Simulation summary

TaNb$_4$VC$_3$ (space group P3m1), neutral Ta$_\text{i}$ center, 36 atoms per supercell by DFT-PBEsol => density of states within about 0.4 eV of the Fermi energy 0.548 states/eV per atom
RhCu$_5$ (space group Cmmm), neutral Vac$_\text{Rh}$ center, 36 atoms per supercell by DFT (r2SCAN) => average outward movement of the atoms coordinating the defect site -0.050 angstrom, largest displacement magnitude among host-lattice atoms 0.088 angstrom
BaSnS$_3$ (space group Pnma), (001)-oriented surface, 14.5 Å thin film by PET-MAD-S 1.6 (machine-learned potential) => surface energy 0.6 J/m²
Ba2ThAg2Se5 (space group C2/m), (010) surface, 8.7 Å film by hybrid DFT (HSE06) => calculated smallest direct gap 2.277 eV
MoAlN$_2$ (space group P3m1), C$_\text{N}$ center (next to 3 Al and 1 Mo), 12.5% C-doped by rev-vdW-DF2 => density of states within about 0.4 eV of the Fermi energy 0.595 states/eV per atom
Ti5Se4 (space group I4/m), (001) surface, 6.9 Å film by DFT-PBEsol => work function Φ 3.7 eV
SrTa$_4$O$_{11}$ (space group P6$_3$22), P$_\text{O}$ center (site 2 of 3), on 1 of 22 sublattice sites by DFT (r2SCAN) => total magnetic moment per cell 1 μ_B, highest spin magnetic moment among all atomic sites 0.505 μ_B
Co2ZrSi2 (space group I4/mmm) by TPSS => density of states within about 0.4 eV of the Fermi energy 0.554 states/eV per atom
Pd$_4$AuIn (space group C2/m), (100)-oriented surface, 12.6 Å thin film by vdW-DF-C09 => density of states within about 0.2 eV of the Fermi energy 0.507 states/eV per atom
MgSc3Ru2 (space group P4/mmm) by DFT-PBEsol => average volume per atom 18 A^3/atom
CaCuSn (space group P31m) by optPBE-vdW => density of states within about 0.4 eV of the Fermi energy 0.474 states/eV per atom
FeB$_4$O$_7$ (space group Cmcm) by GAM => highest spin magnetic moment among all atomic sites 3.623 μ_B
YAu$_2$Al$_4$Si (space group P4/nmm), Cu$_\text{Au}$ center (5-fold site), on 1 of 8 sublattice sites by r2SCAN+D3(BJ)-ATM+SOC => density of states within about 0.4 eV of the Fermi energy 0.201 states/eV per atom
Ag2AlGaTe4 (space group P21) by hybrid DFT (HSE06) => average nearest-neighbor distance around Ga (CN = 4) 2.645 angstrom, average nearest-neighbor distance around Al (CN = 4) 2.636 angstrom
CaMn$_2$SnO$_6$ (space group R3), Ga$_\text{Sn}$ center, on 1 of 4 sublattice sites by r2SCAN+rVV10 => substitution energy -0.2 eV
Ta3TiMn8Al4 (space group Pm-3m) by DFT-PBEsol => average volume per atom 13 A^3/atom